surface reaction Al(CH3)3(ads) + MoCl4(ads) → Al(CH3)3Cl(ads) + MoCl3(ads) on Mo(110); RPBE//rev-vdW-DF2 (remark: this method puts whole depositions too far uphill; a pose with a barely broken bond is lower); reaction energy relative to isolated adsorbed species, without coadsorbate interactions: 0.72 eV
reaction Ru(acac)2(CO)2* → Ru(acac)(CO)2* + acac* on Ru(0001), acac: acetylacetonate; r2SCAN+rVV10//rev-vdW-DF2 (remark: this method puts whole depositions too far uphill); reaction energy relative to isolated adsorbed species, without coadsorbate interactions: -1.67 eV
(101)-oriented alpha-cristobalite SiO2 with a silanol number of 4.9 OH/nm2 (all single silanols), reaction O-SiHMe2* + H → O-SiHMe(CH2)* + H2 (hydrogen abstraction by a radical; following O-H* + SiH2Me2 → O-SiHMe2* + H2; the grafted Si is bonded to one O of the surface), 1.63 nm² cell; HSE06-D3(BJ)//r2SCAN+rVV10 with a ωB97M-V cluster correction (remark: not checked against measurements); energy of the separated products relative to the separated reactants: 0.00 eV; ΔE_rxn from separated reactants to products still adsorbed on the surface: -0.02 eV; desorption energy of the gas-phase product: 0.03 eV